formula	symmetry	system	theory	remark	result
surface reaction hfac(ads) + N2H4(ads) → Hhfac(ads) + NH2NH(ads) on Ir(100)	-	Hhfac: hexafluoroacetylacetone (enol), hfac: hexafluoroacetylacetonate	rev-vdW-DF2	this method missed its lab check	activation barrier with respect to the separately adsorbed reactants 0.35 eV
the reactant complex of the gas-phase reaction Ru(C2H5)Cp(CO)2 + Si(CH3)(OSiH3)3 → Ru(CH3)Cp(CO)2 + Si(OSiH3)3(CH2CH3)	-	singlet; second reactant: a molecular model of a methyl; surface modeled: a low-k organosilicate	ωB97X-D3(BJ)	-	Si-C bond distance (bond that forms during the reaction) 4.25 Å; Si–C Mayer BO (bond made in the reaction) 0.00
zinc-blende GaP	F-43m	vacancy of P next to interstitial H, charge 0, C2v symmetry, atom: the defect's H, with 2 Ga as neighbours	DFT (r2SCAN)	the cell may be too small; may depend on the cell's size and k-points	largest principal self-force constant with all other atoms frozen 2.48 eV/Å²; on-site IFC (intermediate axis, other atoms fixed) 2.18 eV/Å²; on-site force constant along the softest direction (all other atoms fixed) 1.85 eV/Å²; EZP(H) − EZP(D) in the harmonic approximation 41 meV
elementary step (CH3)2NNH2(ad) → CH3N(CH2)NH2(ad) + H(ad) on acac-modified Rh(111) (ligand density 1.9 nm⁻²)	-	1.57 nm² cell, acac: acetylacetonate	harmonic transition-state theory on r2SCAN+rVV10//rev-vdW-DF2	the same calculation in rev-vdW-DF2 missed its lab check on clean surfaces' barriers; the barrier may be too high, as the path starts above the reactants' lowest state; any barrier to entering the layer is left out; the slab's lower magnetic state isn't used; may be too fast, as any rise to the separated fragments isn't counted	log₁₀ of the reaction probability per gas-surface collision at 300 °C, without blocking by the layer 0.0
one carbon atom introduced into the amorphous Ta50Si20N30 structure	-	one supercell, lowest-energy site, neighbors Ta 2.11, Ta 2.11, Ta 2.19, Ta 2.25, Ta 2.43, Ta 2.44 Å, no zero-point energy	DFT (r2SCAN)	not checked against measurements; a learned potential made the glass	E_sol per atom at the most stable site, diamond reference -0.65 eV
ZrCl4 adsorbed on α-quartz SiO2(10-10) with 7.6 vicinal silanols per nm²	-	not dissociated, surface concentration 0.76E14 cm-2	rev-vdW-DF2//r2SCAN+rVV10	the same calculation in r2SCAN+rVV10 missed its lab check	adsorption energy (negative if bound) -0.80 eV
pristine ZrN(100)	-	ordered monolayer of the thiol C8H18S (R-SH → RS* + ½ H2, R = octyl), molecular coverage 3.82 nm⁻², 2 per periodic cell	BEEF-vdW on rev-vdW-DF2 geometries	not checked against measurements	energy change per molecule on reaction of the gas with the uncoated surface (negative if energy is released) -2.12 eV; work function of the bare surface 2.70 eV
amorphous indium zinc oxide with an atomic In:Zn ratio of 1:3	-	O atom (bonded to 1 In and 3 Zn at 1.98 to 2.20 Å) (the lower in coupling of 2 such), quenched sample no. 7, free of defects	HSE06 on r2SCAN geometries	such values missed their lab check; a learned potential made the glass	C_Q(¹⁷O) -1.83 MHz
Al substituting for Ti at the coincidence interface of C54 TiSi2(001) with Si-terminated 3C-SiC(111)	-	one solute atom per 0.59 nm², matched at 3:7 surface cells, rotated by 10.7°, SiC strained by 1.6% and 1%, with a the shortest axis and c the longest	RPBE	the same calculation in r2SCAN missed its lab check; an idealized interface, with no sites tried inside the SiC; includes a transfer of charge that parted faces wouldn't have	Rice-Wang strengthening energy per solute atom (positive = strengthening, negative = embrittling), solute remaining on the SiC surface -1.37 eV
bixbyite diindium trioxide	Ia-3, no. 206	As substituting for O, μ_tot(q = +5) = 0 μB, μ_tot(q = +4) = 1 μB, q = +5 in a metastable atomic configuration	DD-r2SCAN	it has rearranged away from the named sites; one charge is never the lowest (negative U); an unsure charge correction; one vibration describes it poorly; such values missed their lab check	electron–phonon coupling strength (Huang–Rhys factor) in charge state +5, from the geometry of charge state +4 44; effective phonon frequency ħΩ for charge state +5 in the +5/+4 configuration coordinate diagram 37 meV; effective phonon frequency ħΩ for charge state +4 in the +5/+4 configuration coordinate diagram 29 meV
F on N's site with added H near the interface of Al2O3 on GaN(0001)	-	0.4 Å into the GaN from interface 1, the Ga face, (0001), of GaN against Al2O3	hybrid DFT (HSE06)	one site in one model; shallow levels aren't counted; includes a wider rearrangement of the stack	thermodynamically stable charge state for EF at the GaN valence band maximum 3 e; stable defect charge state at EF = EC of GaN -1 e
hafnium zirconate	Pc, no. 7	Al substituting for Zr next to C substituting for O, polar orthorhombic phase, Hf and Zr in alternate (001) planes, charge +3, at a 3-fold site of O, C1 symmetry, atom: the defect's Al, with 4 O, 1 C, 1 Hf and 1 Zr as neighbours	DFT (r2SCAN)	-	largest principal self-force constant with all other atoms frozen 30.3 eV/Å²; on-site IFC (intermediate axis, other atoms fixed) 24.3 eV/Å²; on-site force constant along the softest direction (all other atoms fixed) 13.8 eV/Å²
Zr(NMe2)4 adsorbed on bare β-Si3N4(0001)	-	not dissociated, surface concentration 0.67E14 cm-2	r2SCAN+rVV10	partly dissociated, with a bond stretched by over 18%; the surface is metastable, as it has a lower form	shortest adsorbate–surface Zr–N distance 2.35 Å; shortest adsorbate–surface N–Si distance 1.79 Å; largest change in Zr-N bond length on adsorption 0.440 Å; largest change in C-N bond length on adsorption 0.047 Å; largest change in C-H bond length on adsorption -0.019 Å
C on Si's site with added H near the interface of nitrided SiO2 on the polar faces of 4H-SiC	-	0.7 Å into 4H-SiC from interface 1, Si face (0001) of 4H-SiC against nitrided SiO2	DFT (r2SCAN)	one site in one model; not checked against measurements	energy gained by moving H from an interstitial site 4.9 Å into 4H-SiC to the bound site, EF at the conduction-band edge of 4H-SiC 2.34 eV
interstitial C near the interface of Al2O3 on 4H-SiC(0001)	-	4.0 Å into the amorphous Al2O3 from interface 2, the C face, (000-1), of 4H-SiC against Al2O3, bonded to 1 Al + 2 O at charge +2, bonded to 5 Al at charge -4	hybrid DFT (HSE06)	one site in one model; a metastable level; not converged with the cell's size; this method missed its lab check; includes rebonding	vertical charge transition level (charge +2 to +1) above the valence-band maximum of 4H-SiC 3.12 eV; relaxation energy after the vertical transition from charge +2 to +1 2.03 eV; ΔQ (+2/+1) 7.1 amu^½ Å
RuCl4* → RuCl3* + Cl* over RuSi(110) in the CsCl structure type, Ru/Si-terminated, carrying 7.2 CH3/nm²	-	simulation cell of 0.97 nm² in the surface plane	harmonic transition-state theory on optB88-vdW//rev-vdW-DF2	the same calculation in rev-vdW-DF2 missed its lab check on clean surfaces' barriers; the surface itself rearranges; the layer rearranges into a higher form than its reference, and a lower one may exist; the saddle has no imaginary mode on a rigid slab; may be too fast, as any rise to the separated fragments isn't counted	log10 k_fwd (s⁻¹) at 200 °C 3.8; log10 k_fwd (s⁻¹) at 300 °C 5.3; log10 k_fwd (s⁻¹) at 400 °C 6.4